Compound  Case  Functional  Remark  Result
reaction HCOOH* → HCO* + OH* on Ir(211) precovered with 1.6 (MeCp) per nm²  1.82 nm² of surface per periodic cell  rev-vdW-DF2  not checked against measurements  reaction energy for separately adsorbed reactants and products -0.86 eV
the reaction CH3OH* → CH3O* + H* on Al/Cu-terminated θ-CuAl2(101)  -  optB88-vdW//rev-vdW-DF2  not checked against measurements  reaction energy for separately adsorbed reactants and products -0.98 eV
Ta(110) with 0.8 F per nm² on its terrace  etch step *TaOF + *F → TaOF2(g) (the Ta is an adatom, and takes F from the terrace), 1.23 nm² cell  r2SCAN+rVV10  not checked against measurements; its electronic state is in doubt; the product is barely a minimum  energy of reaction to the adsorbed products, desorption energy not included 0.66 eV
reaction MoO(acac)2(OH)* → MoO2(acac)2* + H* on Mo(111)  acac: acetylacetonate  r2SCAN+rVV10//rev-vdW-DF2  this method puts whole depositions too far uphill; close to its periodic image, so may depend on the cell's size  reaction energy for separately adsorbed reactants and products 0.43 eV
reaction Hf(HN(CH3)2)(N(CH3)2)3(NH2)* → Hf(N(CH3)2)3(NH2)* + HN(CH3)2* on Hf/N-terminated HfN(100)  -  RPBE//rev-vdW-DF2  this method puts whole depositions too far uphill  reaction energy for separately adsorbed reactants and products -1.10 eV
CH3CHCH2N(CH3)CH3(a) → CH3N(CH3)CH2CHCH2(a) + H(a) on the Al-terminated (10-11) face of Ni2Al3  -  optB88-vdW//rev-vdW-DF2  not checked against measurements  reaction energy for separately adsorbed reactants and products -0.22 eV
InF3(01-12)  ligand transfer F* + SiCl4 → Cl* + SiFCl3, which hands Cl to a top In atom (originally bonded to 6 F; already with 2 Cl in place of as many F), 1.17 nm² cell  rev-vdW-DF2//r2SCAN+rVV10  not checked against measurements; other bonds change too  reaction energy from the separated reactants to the separated products -0.20 eV; E(adsorbed products) − E(separated reactants) -0.83 eV; product desorption energy 0.63 eV
Zn2SiO4 glass  reaction Zn-O + HF → Zn-F + H-O of one molecule with one Zn-O bond, single typical site, bond length 2.09 Å, first shell of target Zn: 4 O, of leaving O: 1 Si and 3 Zn, angles to the bond at O: 89°, 104°, 121°  r2SCAN+rVV10  this method missed its lab check on reaction energies; a learned potential made the glass; other bonds change too; the search is unsure in glasses with a metal; the molecule falls apart with no barrier  energy change on reaction, starting from the free gas and the gas-free glass (negative when favoured) 0.32 eV
Ge(111), with one F on each top Ge atom  etch step (*Ge)2GeF2 + Cl(g) → (*Ge)GeClF2 + *Ge• (Cl• breaking the Ge-Ge back bond; once the site has reacted with 1 F2), 1.25 nm² cell  HSE06-D3(BJ)//r2SCAN+rVV10 with a ωB97M-V cluster correction  not checked against measurements; an adsorbed atom starts beneath the surface; the path was followed in a higher electronic state; without the halogen atom's spin-orbit coupling  ΔE from the separated reactants to the product -1.93 eV
elementary step AlCl2* → AlCl* + Cl* on CoAl(110) (Al/Co termination, P precoverage 5.5 nm⁻²)  0.91 nm² of surface per periodic cell  rev-vdW-DF2  this method puts whole depositions too far uphill; the program warned about an electronic state  reaction energy for separately adsorbed reactants and products 0.82 eV
the reaction Ti(CH3)* → Ti* + CH3* on Si/Ti-terminated Ti5Si3(0001)  -  RPBE//rev-vdW-DF2  this method puts whole depositions too far uphill; the program warned about an electronic state  reaction energy for separately adsorbed reactants and products -0.36 eV
the reaction Rh(cod)(Cp)* → Rh(cyclo[CH2CH2CHCHCH2CHCHCH])(Cp)* + H* on Rh(100)  cod: 1,5-cyclooctadiene  rev-vdW-DF2  this method puts whole depositions too far uphill; an adsorbate's ring lies on the surface, and has nearly left its metal  reaction energy for separately adsorbed reactants and products -1.74 eV
elementary step RuCl2(CO)3* + AlCl2* → RuCl(CO)3* + AlCl3* on Al/Ru-terminated RuAl(110)  -  optB88-vdW//rev-vdW-DF2  this method puts whole depositions too far uphill  reaction energy for separately adsorbed reactants and products -0.75 eV
reaction SiHCl3* → SiHCl2* + Cl* on Si-terminated tetragonal MoSi2(112) precovered with 3.6 (Cp) per nm²  1.65 nm² of surface per periodic cell  optB88-vdW//rev-vdW-DF2  not checked against measurements; the layer rearranges into a higher form than its reference, and a lower one may exist; the search may have missed a lower arrangement of the layer  reaction energy for separately adsorbed reactants and products 0.00 eV
surface-fluorinated bixbyite-type Y2O3(111) with 3.1 F atoms/nm² in bridging positions  etch step *YF + HF(g) → *YF-F + H (on 1 O), where F is shared with Y and Y (HF splitting its H-F bond), at a site with one Y that starts bonded to O at 2.21, O at 2.27, O at 2.30, O at 2.32, O at 2.34 and F at 2.40 Å, 1.94 nm² cell  HSE06-D3(BJ)//r2SCAN+rVV10  not checked against measurements  reaction energy ΔEr (product relative to isolated reactants) -1.57 eV
reaction ZrCpCl3* + SiCl3* → ZrCpCl2* + SiCl4* on Si-terminated ZrSi2(021) (axes c < a < b)  -  rev-vdW-DF2  this method puts whole depositions too far uphill  reaction energy for separately adsorbed reactants and products 0.65 eV